Calculated properties

DFT-r2SCAN run on PdCuAuAl (F-43m, cubic) finished: occupation n_4d per Pd atom = 9.4, EF-referenced center of mass of the occupied Pd 4d partial DOS = -3.38 eV, occupation n_3d per Cu atom = 9.8, EF-referenced center of mass of the occupied Cu 3d partial DOS = -2.70 eV, occupation n_5d per Au atom = 9.6, EF-referenced center of mass of the occupied Au 5d partial DOS = -5.61 eV
DFT-HSE06 run on Cs2Be2O3 (P21/c, monoclinic) finished: calculated E_gap = 4.76 eV
DFT-r2SCAN run on Co21In2B6 (Fm-3m) finished: electric field gradient Vzz at In = 0.00 ×10²¹ V/m², electric field gradient Vzz at B = 0.33 ×10²¹ V/m², quadrupole asymmetry parameter for boron = 0.00, modulus of the boron nuclear quadrupole coupling e²Qq/h = 0.319 MHz, highest nuclear quadrupole resonance frequency of boron = 0.160 MHz
DFT-r2SCAN run on MgCu2P4 (Fddd, orthorhombic) finished: conduction-band effective mass along b = 0.15 mₑ, conduction-band effective mass along c = 0.21 mₑ, effective mass of electrons along the crystallographic a axis = 0.31 mₑ
r2SCAN+rVV10 run on In2Sb3 (R-3m) finished: average QTAIM atomic volume of In = 24.2 Å^3, average QTAIM atomic volume of Sb = 31.7 Å^3
DFT-r2SCAN run on AgSnF5 (C2/c, monoclinic) finished: electron effective mass at 19° from c* = 0.52 mₑ, me* at 19° from a = 0.53 mₑ, conduction-band effective mass along b = 0.55 mₑ
r2SCAN+U run on KLiPuBr5 (C2/c) finished: occupied Br 4p band center relative to the valence band maximum = -1.92 eV
DFT-r2SCAN run on Ba3AgIn2 (Cmmm, orthorhombic) finished: intensity reflection coefficient at 450 nm = 55 %, intensity reflection coefficient at 550 nm = 55 %, intensity reflection coefficient at 633 nm = 54 %, intensity reflection coefficient at 650 nm = 54 %
r2SCAN+rVV10 run on BaAgAsTe3 (P21/m, monoclinic) finished: hole eff. mass (b direction) = 0.26 mₑ, hole effective mass mh* at 4° from [100] = 1.2 mₑ, effective mass of holes at 4° to the ab-plane normal = 4.3 mₑ
DFT-r2SCAN run on CaPdAu2 (P4/mmm, tetragonal) finished: calcium 3d density of states at the Fermi energy per eV per calcium atom = 0.12, palladium 4d density of states at the Fermi energy per eV per palladium atom = 0.14, gold 5d density of states at the Fermi energy per eV per gold atom = 0.054
DFT-r2SCAN run on Na2Mg2O3 (P21/c, monoclinic) finished: energy separation between the two highest valence bands = 0.00 eV
DFT-r2SCAN run on CaPt7Bi2P2 (I4/mmm, tetragonal) finished: E_f = -0.58 eV/atom
r2SCAN+rVV10 run on C16H11N3 (P-1, triclinic) finished: hole effective mass mh* at 26° from the (100) normal = 7.6 mₑ, hole mass along an axis tilted 13° from [10−1] = 12 mₑ, mh* (14° from b*) = 24 mₑ
DFT-r2SCAN run on CeRuPO (P4/nmm, tetragonal) finished: plasma frequency ωp = 1.85 eV, vF,rms = 1.71 ×10⁵ m/s, bulk resistivity × electron mean free path = 39.0 ×10⁻¹⁶ Ω m², lowest plasma frequency ωp = 0.89 eV, plasma frequency along the direction where it is highest = 2.18 eV, product of bulk resistivity and mean free path (ρ0λ) along the optimal axis = 32.7 ×10⁻¹⁶ Ω m²
r2SCAN+rVV10 shifted to the HSE06 gap run on AsSeBr (P21/m, monoclinic) finished: refractive index in the long-wavelength limit = 3.20, ε_inf = 10.2, 589 nm refractive index = 3.89, birefringence Δn at long wavelengths = 0.485, optical anisotropy Δn (589 nm) = 0.967, direct absorption onset at α = 1 μm⁻¹ = 1.72 eV
r2SCAN shifted to the HSE06 gap run on K3Sr2SbO6 (C2/m, monoclinic) finished: refractive index at 589 nm nearly normal to the ab plane = 1.76, refractive index at 589 nm for light polarized at 3° to a = 1.79, refractive index along the b axis at 589 nm = 1.79
DFT-r2SCAN run on CrMnB4 (Immm, orthorhombic) finished: plasma frequency ωp = 3.50 eV, vF,rms = 3.65 ×10⁵ m/s, bulk resistivity × electron mean free path = 15.9 ×10⁻¹⁶ Ω m², lowest plasma frequency ωp = 3.35 eV, plasma frequency along the direction where it is highest = 3.65 eV, product of bulk resistivity and mean free path (ρ0λ) along the optimal axis = 15.1 ×10⁻¹⁶ Ω m²
DFT-r2SCAN run on Ca3Mn2Cu2Sb4 (P-3m1) finished: bulk modulus = 53 GPa
r2SCAN+SOC run on BaCuRu5O11 (P63mc) finished: magnetocrystalline anisotropy K = -2.78 MJ/m³, magnetic anisotropy energy (MAE) = -0.60 meV per magnetic atom
DFT-r2SCAN run on L21 Co2NbAl finished: bulk modulus = 201 GPa
DFT-r2SCAN run on Hf2TaCo (P4/mmm, tetragonal) finished: local magnetic moment on Hf = -0.06 μ_B, local magnetic moment on Ta = -0.06 μ_B, local magnetic moment on Co = 1.37 μ_B
DFT-r2SCAN run on Sr3Pd2Ag7 (R-3m, rhombohedral) finished: mean Bader charge on strontium atoms = 1.34 e, mean Bader charge on palladium atoms = -0.48 e, mean Bader charge on silver atoms = -0.44 e
DFT-r2SCAN run on SrYb(OH)2Cl2 (P3m1, trigonal) finished: E_f = -2.29 eV/atom
DFT-r2SCAN run on Y3SnN2 (P63/mmc) finished: hyperbolic bandwidth = 0.00 eV, mean imaginary part of the interband dielectric function from 800 to 2500 nm = 24